Formula; Symmetry; Theory; Result
In2PAs; P-4m2; revPBE; lowest Γ-point phonon frequency excluding acoustic modes (imaginary reported as negative) 59.05 1/cm
WMoS2Te2; P3m1; optB88-vdW; volume 22.3 Å³/atom